Calculated properties

HISS predicts that a complex of Zr-site Al and a H interstitial defect in ordered Hf0.5Zr0.5O2 [Pc] (spin-polarized, total moment 1 μB at charge state -1 and 0 μB at charge state -2, not the lowest-energy structure but a metastable one at charge state -1) (remark: one charge is never the lowest (negative U); the host also self-traps holes; such values missed their lab check) has an emission width at 0 K (hole capture at charge -2) of 0.56 eV.

rev-vdW-DF2//r²SCAN+rVV10 predicts that the ligand transfer F* + NbCl5 → Cl* + NbFCl4, which hands Cl to a top Ga atom (originally bonded to 5 F) on GaF3(01-12) at its fivefold site (2.01 nm² cell) (remark: r2SCAN+rVV10 missed its lab check on barriers; a lower path may exist; a more strongly bound state lies off this path; no saddle was found; the ligand ends on another atom) has an overall barrier (largest rise from any state to a later one, desorption included) of 0.98 eV.

r²SCAN on HSE06 geometries gives a complex of B-site C and antisite N on the B sublattice in h-BN [P6_3/mmc] (q=0, S=1/2, approx. C1, expt. lattice) a net spin on all the B atoms of 0.14 electrons, a net spin on all the C atoms of 0.04 electrons and a net spin on all the N atoms of 0.82 electrons.

harmonic transition-state theory on optB88-vdW//rev-vdW-DF2 predicts that *Al(CH3)3 decomposition to *Al(CH3)2 + *CH3 over the Al-terminated (100) facet of RuAl already covered by 14.9 F adatoms per nm² (1.07 nm² of surface per periodic cell) (remark: the same calculation in rev-vdW-DF2 missed its lab check on clean surfaces' barriers; the surface itself rearranges) has a log10 of the forward rate constant in s⁻¹ (200 °C) of 5.6, a log10 of the forward rate constant in s⁻¹ (300 °C) of 6.6, a log10 of the forward rate constant in s⁻¹ (400 °C) of 7.2 and a log10 of the backward rate constant in s⁻¹ (300 °C, per site at unit coverages) of 2.8.

transition-state theory on HSE06-D3(BJ)//r²SCAN+rVV10 gives the reaction C2H4(g) → C2H4* (addition to dangling bonds; one C atom bonds to each site) at the two atoms of the upper terrace's last dimer (bare Si and bare Si) on otherwise H-saturated Si(001)(2×1) containing rebonded SB steps (cell cross-section 4.73 nm² parallel to the surface) (remark: r2SCAN+rVV10 missed its lab check on barriers) a log10 of the rate of crossing the barrier in s⁻¹ (from the gas at 1 Torr, per free site, 400 °C) of 4.7, a log10 of the rate of crossing the barrier in s⁻¹ (from the gas at 1 Torr, per free site, 600 °C) of 4.1, a log10 of the rate of crossing the barrier in s⁻¹ (from the gas at 1 Torr, per free site, 800 °C) of 3.7 and a log10 of the rate of crossing the barrier in s⁻¹ (from the gas at 1 Torr, per free site, 1000 °C) of 3.5.

r²SCAN+rVV10 predicts that the reaction N-H* + Ge(NMe2)4 → N-Ge(NMe2)3* + HNMe2 (first ligand exchange) on β-Si3N4(0001) functionalized with 6.0 NH2 and 6.0 NH per square nanometer (calculated in a cell of 1.50 square nanometers) (remark: so low a frequency is only rough) has a lower bound on the transition state's imaginary frequency of 56 cm-1.

RPBE//rev-vdW-DF2 predicts that scission of Mo(CO)6* into Mo(CO)5* and CO* on Si-terminated MoSi2 (112) in its tetragonal form, precovered with 6.1 Cl atoms per nm² (1.65 nm² of surface per periodic cell) (remark: the surface itself rearranges; the search may have missed a lower arrangement of the layer; may include a further rebuilding of the surface; the reactant is unbound in this method, so this means little) has an activation barrier from the adsorbed reactant of 1.68 eV.

HSE06 predicts that an O atom (bonded to 1 Si at 1.54 Å and 1 Ga at 1.85 Å with an angle of 155°; 2.6 Å from the defect's centre; 1.0 Å into the amorphous SiO2 from the interface at the Ga face (0001) of GaN) at an O vacancy (charge +2; 0.7 Å into the amorphous SiO2 from the interface at the Ga face (0001) of GaN) in a stack of SiO2/GaN system (polar GaN orientations) (remark: one small model of the interface) has an intrinsic-atomic-orbital (IAO) charge of O (ground state) of -0.84 e.

HSE06 predicts that a single-atom Cl adsorbate on free-standing monolayer 2H-WSe2 at −2% biaxial strain (remark: such sites, shapes and spins missed their lab check) has a net spin moment (charge +1) of 0.0 μB, a distance from the Cl atom to its nearest neighbour, Se (charge +1) of 2.17 Å, a height of the Cl atom above the sheet's outer atomic plane (charge +1) of 1.99 Å, a Bader charge of the Cl atom (charge +1) of -0.27 e, a net spin moment (charge 0) of 1 μB and a distance from the Cl atom to its nearest neighbour, Se (charge 0) of 2.58 Å.

r²SCAN ΔSCF on r²SCAN+rVV10 geometries predicts that a surface O atom (bonded to H and 2 Ga; 0.1 Å below the adsorbate-free surface's top heavy atom) beside reacted H2S (split into SH (on Ga) and H (on O)) on bare β-Ga2O3(010) (coverage 0.73 per nm²) (remark: its lab check passed, but had no case like this; the surface is metastable, as it has a lower form; other products may be lower) has a core-level O 1s binding energy (from the vacuum level of the adsorbate-free surface, calibrated to one measured line) of 538.53 eV, a core-level O 1s binding-energy shift (relative to the substrate's own line) of 2.18 eV, an initial-state part of the O 1s shift (relative to the substrate's own line) of 1.33 eV and a final-state (screening) part of the O 1s shift (relative to the substrate's own line) of 0.85 eV.

r²SCAN+rVV10//rev-vdW-DF2 gives AlH3F* → AlH2F* + H* on D0₂₃-ZrAl3(110), Al-terminated (remark: this method puts whole depositions too far uphill) a reaction energy (each species adsorbed separately) of -0.32 eV.

CCSD(T)//ωB97X-D3(BJ) predicts that the gas-phase reaction SiBr4 + PH3 → PH2SiBr3 + HBr has a reaction enthalpy at 298 K of 54.3 kJ/mol.